Simulation summary

When the (010) surface of Cs2AgCl7 (space group I4/mmm) (11.3 Å film) is calculated with HSE06, the computed minimum direct band gap is 1.771 eV.
We ran mBEEF on IrO2 (space group Pa-3, #205) and found that its N(E) within ~0.4 eV of E_F is 0.620 states/eV per atom.
We ran PBEsol on HfCdGa2 (space group C2/m, #12) and found that its volume is 17.6 Å³ per atom.
We ran HSEsol on the Y2Rh2Zn(100) surface (space group C2/c, #15) (9.5-Å-thick slab) and found that its electron work function is 3.31 eV.
When a neutral Ti vacancy in TiCoSi (space group P4/nmm) (24-atom cell) is calculated with PBEsol (remark: doubtful: the average over energy may be far from the value at the Fermi level itself, and can even change the other way), the N(E) within ~0.4 eV of E_F is 0.789 states/eV per atom.
We ran PBEsol on a neutral Si-on-Al antisite in YAlSi (space group P31m) (54-atom cell) and found that its N(E) within ~0.4 eV of E_F is 0.408 states/eV per atom.
When a neutral native O interstitial (O(i)) in RuIrO4 (space group Cmmm, #65) (24 atoms per supercell) is calculated with HISS, the N(E) within ~0.4 eV of E_F is 0.236 states/eV per atom.
We ran r²SCAN on a Sc substitutional on Fe (Sc(Fe)) in FeB (space group Cmcm, #63) (substituted fraction x = 1/12) and found that its N(E) within ~0.4 eV of E_F is 0.496 states/eV per atom, its spin polarization near the Fermi level is -29.20 %, its net μ_spin per cell is 21.72 Bohr magnetons and its highest spin magnetic moment among all atomic sites is 2.270 Bohr magnetons.